DFT results

According to r2SCAN meta-GGA, tetragonal LaIrGa2Al4 [P4/mmm] has a quadrupole coupling size (Ir) of 148 MHz and a highest NQR line (Ir) of 74.2 MHz. At the r2SCAN meta-GGA level, tetragonal NaIr2Ga2 [P4/mbm] shows a quadrupole coupling size (Ir) of 730 MHz and a highest NQR line (Ir) of 378 MHz. According to r2SCAN meta-GGA, tetragonal Ni2IrSb [P4/mmm] has a quadrupole coupling size (Ir) of 454 MHz and a highest NQR line (Ir) of 227 MHz. According to r2SCAN meta-GGA, trigonal CoAuSb2 [P-3m1] has a quadrupole coupling size (Au) of 249 MHz and a highest NQR line (Au) of 124 MHz.